Computed values

WMoTe4 (space group Pmma), sheet, 1 layer by vdW-DF => electron effective mass m* 0.45 mₑ
(10-10) trigonal Mg3SSe2 surface (space group P-3m1), 9.8 Å film by r²SCAN => surface energy σ 1.11 J/m²
2H-TaS2 (space group P6_3/mmc), 2D form, 3 layers by PBE+D3(BJ) => cleaving energy 0.59 J/m²
trigonal WRe3S6Se2 (space group P3m1) by SevenNet-0 (machine-learned potential) (remark: doubtful: it includes the strain energy of another functional's geometry) => alloy formation enthalpy from the P3m1 parent compounds W2S3Se and Re2S3Se 25.18 meV/atom